First-principles data

| Crystal | Symmetry | System | Theory | Remark | Result |
|---|---|---|---|---|---|
| Cl⁻ + SeH dissociation channel of isolated SeHCl⁻ | - | - | ωB97M-V//ωB97X-D3(BJ) | not checked against measurements | dissociation energy at 0 K 0.60 eV |
| gas-phase reaction Ni(C2Me2)(CO)3 → Ni(CO)3 + butyne | - | C2Me2: 2-butyne, butyne: 2-butyne | ωB97M-V//PBE0-D3(BJ) | this method missed its lab check | ΔH_diss(298 K) of the bond 51.6 kJ/mol; Gibbs free energy change of the reaction at 298 K and 1 bar 8 kJ/mol; Gibbs free energy change of the reaction at 500 K and 1 bar -23 kJ/mol; Gibbs free energy change of the reaction at 700 K and 1 bar -54 kJ/mol |
| Ru(0001): cyclo[CCCH₂CH₂CCCH₂CH]* → cyclo[CCCH₂CH₂CCCHCH]* + H* | - | - | optB88-vdW//rev-vdW-DF2 | not checked against measurements | reaction energy at infinite separation of the adsorbed species -0.24 eV |
| interstitial O at the coincidence interface of Si-terminated NiSi2(111) with Ti-terminated TiN(111) | - | one solute per 0.88 nm² of interface, lattice-matched at 7:12 surface cells with a 10.9° twist, mismatch strain of -2.8% and -2.8% taken up by TiN | RPBE | the same calculation in r2SCAN missed its lab check; an idealized interface, with no sites tried inside the TiN; the conductor would break within itself first | Rice-Wang strengthening energy per solute atom (positive = strengthening, negative = embrittling), solute remaining on the NiSi₂ surface 0.22 eV |
| amorphous In-Zn oxide (In:Zn = 1:1) | - | Zn atom (neighbours O at 1.96, 1.98, 2.00 and 2.14 Å; H at 1.72 Å; nearest metal In at 3.06 Å; 1.72 Å from the defect) at interstitial H (charge 0; as H on metal; nearest metals Zn at 1.7 Å, Zn at 1.9 Å, Zn at 2.5 Å, Zn at 3.1 Å and Zn at 3.1 Å) | HSE06 on r2SCAN geometries | a learned potential made the glass; the structure isn't a minimum in HSE06; this form is never the stable one in HSE06 | s contribution to the local spin moment in the PAW sphere -0.008 electrons; p-orbital spin population in the atom's PAW sphere 0.005 electrons; spin-up minus spin-down d occupation in the atom's PAW sphere 0.063 electrons |
| the aqueous cleavage of the Hf-O bond of Hf(OH)3-OAl(OH)2(H2O) (a cluster model of doped or mixed HfO2) by H2O2 (keeping its O-O bond) | - | 3 further explicit waters, etchant at 1 mol/L, a path on which the metal first binds the new group | ωB97M-V/SMD//B3LYP-D4 | this method missed its lab check; includes the metal's uptake of water; the metal may hold too few waters; forms with a further bridge, which can be much lower, were left out | Gibbs free energy of the reactant complex relative to the separated reactants at 25 °C -81.3 kJ/mol; ΔG_TS1 relative to the sum of the isolated reactants (Hf–O bond making, T = 25 °C) -31.8 kJ/mol; Gibbs energy change at 25 °C from the separated reactants to the first intermediate (bond uncleaved, metal bearing a new group other than water) -66.5 kJ/mol; Gibbs free energy of the second transition state (H transfer) relative to the separated reactants at 25 °C -56.1 kJ/mol; Gibbs free energy change at 25 °C from the separated reactants to the second intermediate, with the bond intact and a new non-water ligand on the metal center -89.0 kJ/mol; Gibbs energy ΔG at 25 °C of the third TS referenced to the separated reactants (Hf–O bond formation accompanied by 3 hydrogen transfers) -56.2 kJ/mol |
| a-InGaZnO (In:Ga:Zn = 1:1:4) | - | In atom (bonded to 5 O and 1 H; to 5 O without the defect; 2.04 Å from the defect) at interstitial H (charge -1; as H on metal; nearest metals Zn at 1.7 Å, In at 2.0 Å, Zn at 2.4 Å, Zn at 3.1 Å and Ga at 3.3 Å) | r²SCAN | not checked against measurements; a learned potential made the glass; usually not the lowest form at this charge; without the cell's charged background, about 0.2 eV higher per unit of positive charge; with the core hole its sign may differ | initial-state In 1s core-level shift (CLS) from the mean In binding energy in the defect-free film 0.17 eV; ΔEB(In 1s, initial state) with respect to the same site in the defect-free cell -0.03 eV |
| the gas-phase dissociative electron attachment e⁻ + PdCp → Pd⁻ + Cp | - | - | CCSD(T)//ωB97X-D3(BJ) | not checked against measurements; a structure keeps a stray imaginary mode | 0 K thermochemical threshold energy 1.44 eV |
| F/ε-TaN(10-11) (atomic adlayer, N-terminated substrate) | - | 1.12 nm² of surface per periodic cell | rev-vdW-DF2 | - | work function of the adsorbate-covered surface at 0.9 per nm² 4.61 eV; q_Bader per adsorbate (average, 0.9 nm⁻²) -0.68 e; work function of the adsorbate-covered surface at 3.6 per nm² 5.53 eV; q_Bader per adsorbate (average, 3.6 nm⁻²) -0.66 e; work function of the adsorbate-covered surface at 7.1 per nm² 6.27 eV; q_Bader per adsorbate (average, 7.1 nm⁻²) -0.67 e |
| OH-terminated α-cristobalite SiO₂(101) bearing 4.9 single Si–OH groups per square nanometer | - | surface O atom (bonded to Si, and to Si of the adsorbate; level with the adsorbate-free surface's top heavy atom) beside the adsorbed product of the step O-SiMe2(NMe2)* + H → O-SiMe(NMe2)(CH2)* + H2 (earlier: SiMe2(NMe2)2 binds at O-H and loses NMe2 as HNMe2), θ = 0.61 nm⁻² | r2SCAN+rVV10 | the product may have lower forms | d_O-Si 1.61 Å; surface–adsorbate O–Si bond length 1.64 Å |
| CH adsorbed on Ir(111) precovered with 15.5 Zn per nm² | - | 1.03 nm² cell | rev-vdW-DF2 | - | shortest C–Zn bond length between adsorbate and surface 1.99 Å; C-H bond length of the adsorbed species 1.10 Å |
| ruthenium monosilicide | No. 221 | silicon atoms randomly occupying ruthenium lattice sites, 2.8 defects per 100 lattice sites, i.e. 6% of the Ru sublattice | GGA-PBEsol | - | minimum interatomic distance r_min for Ru-Ru pairs 2.86 Å; shortest Ru–Si distance 2.34 Å; minimum interatomic distance r_min for Si-Si pairs 2.33 Å |
| an isolated pair of neutral Al and Pt atoms | - | lowest electronic state found, head-on collision, by centre-of-mass energy | scalar-relativistic Hartree-Fock | not checked against measurements; lacks spin-orbit coupling, which matters here | apsis of the collision at 1 eV 1.776 Å; apsis of the collision at 3 eV 1.681 Å; apsis of the collision at 10 eV 1.507 Å; apsis of the collision at 30 eV 1.295 Å; apsis of the collision at 100 eV 1.037 Å |
| rutile TiO2 with 2 Al for Ti and 1 O vacancy in 16 formula units | - | lowest arrangement found, (101) film strained 50% of the way to the lattice of MoO2, space group P1, the ideal rutile cell's axes | LDA | not checked against measurements; the rutile cell can't hold a distortion that may lower it; for one orientation of the dopants; undoped rutile TiO2 comes out much too soft; includes local shifts around the defects | mean Ti polar displacement along the a axis 0.022 Å; average polar displacement of Ti along b 0.028 Å; mean Ti polar displacement ⟨uc⟩ 0.034 Å |
| bare Cu(111) versus methylated amorphous SiO2 (a model of SiOCH), with 2.8 Si-CH3 and 1.4 OH per nm² | - | initial uptake of bis(cyclopentadienyl)cobalt with no inhibitor, precursor at 10 Pa | transition-state theory on rev-vdW-DF2//r2SCAN+rVV10 (no better than guessing on published processes) | this method missed its lab check on sticking probabilities; first steps on ideal surfaces, not a film's selectivity; one patch of a glass that a learned potential made; the slab may have a lower form; this approach missed its lab check on selectivity; uptake on Cu(111) may be too high | log10 of the uptake selectivity for Cu(111) over SiOCH (ratio of rates) at 150 °C 10.5; log10 of the uptake selectivity for Cu(111) over SiOCH (ratio of rates) at 250 °C 7.4; log10 of the uptake selectivity for Cu(111) over SiOCH (ratio of rates) at 350 °C 5.4 |
| clean GaAs(001) β2(2×4) | - | reaction PH3(g) → PH2* + H* (dissociative adsorption) at the two atoms of one dimer (bare As and bare As), topmost dimer, cell area 2.55 nm² | ωB97M-V//r2SCAN+rVV10 | not checked against measurements | precursor-state adsorption energy before reaction (negative = bound) -0.77 eV; reaction energy relative to the separated reactants 0.31 eV |
| surface decomposition of CHNH* to CNH* + H* on the Si termination of NbSi₂(10-12) | - | - | optB88-vdW//rev-vdW-DF2 | the same calculation in rev-vdW-DF2 missed its lab check | activation barrier relative to the adsorbed reactant 1.11 eV |
| gas-phase dissociative electron attachment e⁻ + Si(allyl)(OMe)3 → Si(OMe)3⁻ + allyl | - | - | PBE0-D3(BJ)//ωB97X-D3(BJ) | not checked against measurements | 0 K thermochemical threshold energy 1.95 eV |
| H-terminated Si₀.₅Ge₀.₅(100)-(2×1) (one H per dimer atom) | - | reaction Ge-H* + SiH2Cl2 → Ge-SiH2Cl* + HCl, 1.22 nm² supercell, gas pressure 10 Pa | transition-state theory on r2SCAN+rVV10 | this method missed its lab check on sticking probabilities; one random arrangement of the alloy; with estimated vibrations | log10 of the prefactor of the reaction from the adsorbed state in s⁻¹ at 250 °C 12.3; common logarithm of the forward reaction rate coefficient (per second, from the adsorbed state) at 250 °C -3.6 |
| Hf(NEt2)4 adsorbed on hydroxylated monoclinic ZrO2(-111), with 4.5 bridging OH per nm² | - | associative (non-dissociative) adsorption at 0.56 nm⁻² | r2SCAN+rVV10 | at best metastable, as a reacted form is lower in r2SCAN+rVV10 | total Bader charge summed over the adsorbate atoms, net of nuclear charge 0.04 e; E_vac(after adsorption) − E_vac(before adsorption) -0.13 eV |
| copper | No. 225 | B substitutional | r²SCAN | - | relaxation volume V_rel calculated with a supercell of 216 lattice sites -5.8 Å3; d_min(defect–Cu) 2.46 Å; Bader net charge of the boron atom forming the defect -0.37 e |
| adsorbate-free Si(001)-(2×1) | - | reaction GeH4(g) → GeH3* + H* (dissociative adsorption) at the two atoms of one dimer (bare Si and bare Si), cell cross-section 2.36 nm² parallel to the surface | r2SCAN+rVV10 | - | Ge-Si bond length of the newly formed bond in the product 2.38 Å; H-Si bond length of the newly formed bond in the product 1.49 Å |
| a-InGaZnO (In:Ga:Zn = 2:1:2) | - | O atom (bonded to 1 In, 1 Ga and 1 Zn; to 1 In, 2 Ga and 1 Zn without the defect; 1.58 Å from the defect) at an O vacancy holding two H (charge +2; as one H on metal and a hydroxyl; the missing O was bonded to 2 In, 1 Ga and 1 Zn; nearest metals Zn at 1.9 Å, In at 2.2 Å, Ga at 2.4 Å, In at 2.6 Å and Zn at 3.2 Å) | r²SCAN | not checked against measurements; a learned potential made the glass; without the cell's charged background, about 0.2 eV higher per unit of positive charge; with the core hole its sign may differ | initial-state O 1s core-level shift (CLS) from the mean O binding energy in the defect-free film -0.01 eV; ΔEB(O 1s, initial state) with respect to the same site in the defect-free cell -0.20 eV |
| gaseous InCl2(dmae) | - | name: dichloro(2-dimethylaminoethoxo)indium | ωB97M-V//ωB97X-D3(BJ) | - | E(cation//rearranged cation) − E(cation//neutral) -0.85 eV |
| monoclinic HfO2 | P21/c | Cr on Hf's site | r²SCAN | - | shortest Cr–O bond length, q = +2 1.68 Å; off-centre displacement of the Cr atom at charge +2 0.24 Å |
| interstitial H atom in the vicinity of the a-HfO₂/a-SiO₂ interface | - | 0.8 Å deep in the amorphous SiO₂ measured from interface #1, number of bonds: 1 to O for charge +1 e, 1 to Hf for charge -1 e | HSE06 | one site in one model; includes a wider rearrangement of the stack; the H stays a proton, with its electrons on the stack's own atoms; not converged with the cell's size; this method missed its lab check | defect effective U parameter centered on charge state 0 -2.45 eV |
| C₂H₆ adsorbed on the Al/Sc-terminated Al₃Sc(111) surface | - | - | detailed balance with unit sticking on optB88-vdW//rev-vdW-DF2 | the same calculation in rev-vdW-DF2 missed its lab check on binding energies | log10 of the rate constant for desorption in s⁻¹ at 200 °C 11.2; log10 of the rate constant for desorption in s⁻¹ at 300 °C 11.7; log10 of the rate constant for desorption in s⁻¹ at 400 °C 12.0 |
| ClF₃ on the bare (101) surface of anatase TiO₂ | - | associative (non-dissociative) adsorption at 0.86 nm⁻² | r2SCAN+rVV10 | not checked against measurements; at best metastable, as a reacted form is lower in r2SCAN+rVV10 | electronic adsorption energy ΔE_ads, exothermic negative -1.21 eV |
| gas-phase reaction Ta(NtBu)(NMe2)3 + NH3 → Ta(NtBu)(NH2)(NMe2)2 + HNMe2 | - | - | ωB97M-V//PBE0-D3(BJ) | not checked against measurements; the barrier from the reactants' complex may be much higher | single-step enthalpy of the transition state relative to separated reactants at 298 K 30.9 kJ/mol; GTS − ΣG(separated reactants) at 298 K and 1 bar, one step 77 kJ/mol; GTS − ΣG(separated reactants) at 500 K and 1 bar, one step 108 kJ/mol; GTS − ΣG(separated reactants) at 700 K and 1 bar, one step 138 kJ/mol |
| AlMe2Cl-adsorbed Ge(110) slab with one H atom on each top Ge atom | - | associative (non-dissociative) adsorption at 0.74 nm⁻² | r2SCAN+rVV10 | not checked against measurements; counts from the monomer, though the vapour can be largely dimers | electronic adsorption energy ΔE_ads, exothermic negative -0.55 eV |
| niobium trialuminide | No. 139 | Ni replacing Nb, D0_22 structure | LAK + defect scattering theory | not checked against measurements; only the initial slope, as a whole at.% may add far less | direction-averaged residual resistivity per atomic percent in the dilute limit 106 μΩ cm per at.% |
| amorphous Si₃N₄ film surface with NH₂ and NH site densities of 4.3 and 4.3 nm⁻², respectively | - | tricarbonyl(trimethylenemethane)ruthenium adsorbed on a full inhibitor layer of trichloro(propyl)silane (bound by Si(nPr)Cl3 + H* → SiC3H7Cl2* + HCl; 2.6 per nm²), less one molecule per cell,, cell footprint 1.16 nm² | transition-state theory on r2SCAN+rVV10 | not checked against measurements; one patch of a glass that a learned potential made; the slab has a lower form; with estimated vibrations | log10 of the rate constant for non-dissociative desorption in s⁻¹ at 150 °C 12.7 |